DFT results

B1 CdSe, under uniaxial strain of +3.6% in the [111] direction, other dimensions fixed / GGA-PBE / Fermi velocity averaged over the Fermi surface: 4.095 10⁵ m/s / ΔE vs. the undeformed cell: 7.654 meV atom⁻¹ / applied uniaxial stress (σ > 0 for tension): 3.135 GPa
FeRuBi2O6 [R3], (0001)-plane biaxial strain: -1.2% / MACE-MPA-0 (machine-learned potential) / ΔE vs. the undeformed cell: 2.252 meV atom⁻¹ / average of the two in-plane principal stresses (tension taken as positive): -2.442 GPa